Simulation summary

amorphous InGaZnO4 with 6.9 OH per nm², surface O atom (bonded to H and Ga, and to Si of the adsorbate; 1.4 Å below the adsorbate-free surface's top heavy atom) beside intact adsorbed SiH3(NMe2), coverage 0.86 per nm²
functional: r²SCAN+rVV10
remark: one small patch, and a learned potential made the glass; the surface is metastable, as it has a lower form; partly dissociated, with a bond stretched by over 18%
O–H bond length: 0.97 Å
O–Ga bond length: 2.11 Å
interatomic distance of the O-Si bond (substrate to adsorbate): 1.72 Å